When one excess H2O in molecular or dissociated (2 OH) form in a-InGaZnO4 generated by melt quenching at 3 K/ps (at a site beside a void where it rests at charge 0 as two hydroxyls, with O bonded to Zn at 2.17 Å, In at 2.21 Å, Ga at 2.31 Å, and O bonded to Ga at 1.99 Å, In at 2.15 Å) is calculated with HSE (remark: a learned potential made the glass; not checked against measurements, and a related check on crystals missed; one site in one model), the energy as two hydroxyls less that as the whole molecule is -0.32 eV.